Formula, Case, Theory, WBI of the Mo–O bond to the ligand's carboxyl group, Lowest Mo–OH2 Wiberg bond index, Maximum Mo–OH₂ Wiberg bond index
aqueous [Mo(C2H3O2)(H2O)5]²⁺, "octahedral, quartet, ligand bound by 1 carboxyl O; ligand, in any protonation state: acetate", ωB97M-V/SMD//B3LYP-D4 with no outer waters, 0.50, 0.32, 0.40